DFT results

* (2×1) Si(100) with one hydrogen atom chemisorbed on each atom of the surface dimers, etch step (*Si)2(*SiH)SiH + H(g) → (*Si)2SiH2 + *SiH• (H• breaking the Si-Si dimer bond; biaxially strained by -2%), computational cell spanning 1.14 nm² in the surface plane: r2SCAN+rVV10 ZPE correction to the reaction energy (separated reactants → product) 0.17 eV
* otherwise H-terminated 4H-SiC(0001), reaction BH3(g) → BH2* + H* (dissociative adsorption) at two neighbouring top atoms (bare Si and bare Si), cell cross-section 0.98 nm² parallel to the surface: r2SCAN+rVV10 (remark: its electronic state is in doubt) zero-point energy correction to the reaction energy from the separated reactants to the product 0.09 eV
* otherwise Cl-terminated Si(001)-(2×1), reaction GeH2(g) → GeH2* (addition to dangling bonds; the Ge atom bridges the two sites) at the two atoms of one dimer (bare Ge and bare Ge), cell cross-section 2.36 nm² parallel to the surface: r2SCAN+rVV10 zero-point energy correction to the reaction energy from the separated reactants to the product 0.15 eV
* HfO2 with an amorphous structure, reaction Hf-O + HBr → Hf-Br + H-O of one molecule with one Hf-O bond, local geometry of one site picked for a low-energy final state: 2.08 Å bond from the attacked Hf (6 O ligands) to the leaving O (bound to 3 Hf, angles to the bond 111° and 139°): r2SCAN+rVV10 (remark: a learned potential made the glass; other bonds change too; the molecule falls apart with no barrier) zero-point contribution to the energy of reaction (referenced to the isolated molecule and pristine glass) 0.19 eV
* AlN with an amorphous structure, reaction Al-N + HBr → Al-Br + H-N of one molecule with one Al-N bond, at one 2.06 Å bond picked as typical, with the attacked Al bonded to 4 N, and the leaving N to 5 Al at angles of 90°, 96°, 110° and 154° to the bond: r2SCAN+rVV10 (remark: a learned potential made the glass; other bonds change too; the molecule falls apart with no barrier; the attacked bond doesn't fully break; includes a lasting rearrangement of the glass) zero-point contribution to the energy of reaction (referenced to the isolated molecule and pristine glass) 0.18 eV